Simulation summary

According to r2SCAN+rVV10, BaNiSi in P4/nmm has a strain ε of the layer when freed from the bulk of 0.5 %, an interlayer d-spacing of the bulk of 9.88 angstrom and a shortest interatomic distance between layers of 5.09 angstrom.

According to r2SCAN+rVV10, CuAlP$_2$Se$_6$ in R3 has a strain ε of the layer when freed from the bulk of 0.0 %, an interlayer d-spacing of the bulk of 6.69 angstrom and a shortest interatomic distance between layers of 3.83 angstrom.

According to r2SCAN+rVV10, Sn$_4$Te$_5$ in P$\bar{3}$m1 has a strain ε of the layer when freed from the bulk of -0.7 %, an interlayer d-spacing of the bulk of 17.59 angstrom and a shortest interatomic distance between layers of 3.88 angstrom.

According to r2SCAN+rVV10, ordered ZrSe$_{1.5}$S$_{0.5}$ in Pmn2$_1$ has a strain ε of the layer when freed from the bulk of 0.0 %, an interlayer d-spacing of the bulk of 6.21 angstrom and a shortest interatomic distance between layers of 3.74 angstrom.

According to r2SCAN+rVV10, Rh$_2$TiTe$_3$ in P2$_1$/m has a strain ε of the layer when freed from the bulk of 0.0 %, an interlayer d-spacing of the bulk of 6.55 angstrom and a shortest interatomic distance between layers of 3.62 angstrom.

According to r2SCAN+rVV10, NbV3O10 in P-4m2 has a strain ε of the layer when freed from the bulk of -1.0 %, an interlayer d-spacing of the bulk of 4.11 angstrom and a shortest interatomic distance between layers of 2.52 angstrom.

According to r2SCAN+rVV10, YSnOSe$_2$ in P4/nmm has a strain ε of the layer when freed from the bulk of -0.2 %, an interlayer d-spacing of the bulk of 14.91 angstrom and a shortest interatomic distance between layers of 3.76 angstrom.

According to r2SCAN+rVV10, Ba$_6$PtP$_2$ in C2/m has a strain ε of the layer when freed from the bulk of 0.9 %, an interlayer d-spacing of the bulk of 7.82 angstrom and a shortest interatomic distance between layers of 5.14 angstrom.

At the r2SCAN+rVV10 level, TiTaSe$_4$ in P2/m shows a strain ε of the layer when freed from the bulk of 0.0 %, an interlayer d-spacing of the bulk of 6.19 angstrom and a shortest interatomic distance between layers of 3.65 angstrom.

According to r2SCAN+rVV10, In2ZrF6 in P-3m1 has a strain ε of the layer when freed from the bulk of 0.6 %, an interlayer d-spacing of the bulk of 6.37 angstrom and a shortest interatomic distance between layers of 3.43 angstrom.

According to r2SCAN+rVV10, LiScP2S6 in P-31c has a strain ε of the layer when freed from the bulk of 0.0 %, an interlayer d-spacing of the bulk of 6.43 angstrom and a shortest interatomic distance between layers of 3.77 angstrom.

At the r2SCAN+rVV10 level, ZrTaSe$_4$ in P2/m shows a strain ε of the layer when freed from the bulk of 0.0 %, an interlayer d-spacing of the bulk of 6.23 angstrom and a shortest interatomic distance between layers of 3.62 angstrom.

According to r2SCAN+rVV10, SrCu in R$\bar{3}$m has a strain ε of the layer when freed from the bulk of 0.2 %, an interlayer d-spacing of the bulk of 7.74 angstrom and a shortest interatomic distance between layers of 4.50 angstrom.

At the r2SCAN+rVV10 level, TlCaSeCl in R3m shows a strain ε of the layer when freed from the bulk of -0.3 %, an interlayer d-spacing of the bulk of 7.84 angstrom and a shortest interatomic distance between layers of 3.72 angstrom.

According to r2SCAN+rVV10, YBrF$_2$ in R$\bar{3}$m has a strain ε of the layer when freed from the bulk of 0.0 %, an interlayer d-spacing of the bulk of 10.43 angstrom and a shortest interatomic distance between layers of 3.89 angstrom.

According to r2SCAN+rVV10, AgSb$_2$Te$_4$ in R$\bar{3}$m has a strain ε of the layer when freed from the bulk of -0.1 %, an interlayer d-spacing of the bulk of 13.54 angstrom and a shortest interatomic distance between layers of 3.83 angstrom.